Task: estimate the PBE result for PtHfSe₂Te₂ [No. 10] (pressure: 4 GPa).
Answer: density of states within about 0.2 eV of the Fermi level 0.289 states/eV per atom

Q: What does PW91 give for Ag₃V [No. 221] (ε_[111] = -0.5%, uniaxial)?
A: The density of states within about 0.2 eV of the Fermi level is 0.705 states/eV per atom, the mean Fermi velocity is 3.351 10⁵ m/s, the spin polarisation near the Fermi level is 32.77 % and the largest spin moment on one atom is 2.620 μB.

Q: What does SCAN give for InSb [P4/mmm]?
A: The density of states within about 0.2 eV of the Fermi level is 0.523 states/eV per atom and the mean Fermi velocity is 11.09 10⁵ m/s.

Q: What does LDA give for iron monoselenide [No. 129] (in the unit cell of FeS)?
A: The density of states within about 0.2 eV of the Fermi level is 0.773 states/eV per atom and the mean Fermi velocity is 2.644 10⁵ m/s.

Task: estimate the LDA result for TaNb2C3 [Immm].
Answer: density of states within about 0.2 eV of the Fermi level 0.340 states/eV per atom

Task: estimate the PBEsol result for elemental tin [No. 194] (+1.6% (112̄0) biaxial strain, out-of-plane dimension fixed).
Answer: density of states within about 0.2 eV of the Fermi level 0.058 states/eV per atom, energy relative to the unstrained cell 5.420 meV/atom and mean in-plane stress, positive in tension 1.482 GPa

Task: estimate the PBEsol result for PtAg2Cu3 [Cm].
Answer: density of states within about 0.2 eV of the Fermi level 0.316 states/eV per atom

Task: estimate the PBEsol result for Sn5GeSi4 [R3m] (-2% biaxial strain in the (11-20) plane).
Answer: density of states within about 0.2 eV of the Fermi level 0.173 states/eV per atom, energy relative to the unstrained cell 6.537 meV/atom and mean in-plane stress, positive in tension -2.088 GPa

Task: estimate the RPBE result for ordered PtSe₀.₅Te₁.₅ [No. 6].
Answer: density of states within about 0.2 eV of the Fermi level 0.347 states/eV per atom

Q: What does PBEsol give for ordered Hf₀.₅Ti₀.₅Si [No. 11] (ε_[100] = -2.4%, uniaxial)?
A: The density of states within about 0.2 eV of the Fermi level is 0.270 states/eV per atom.

Task: estimate the r²SCAN result for Hf5C3Si2 [C2/m] (at 3 GPa).
Answer: density of states within about 0.2 eV of the Fermi level 0.274 states/eV per atom

Task: estimate the PBEsol result for CuAsTe₂ [No. 160] (pressure: 4 GPa).
Answer: density of states within about 0.2 eV of the Fermi level 0.547 states/eV per atom and mean Fermi velocity 6.959 10⁵ m/s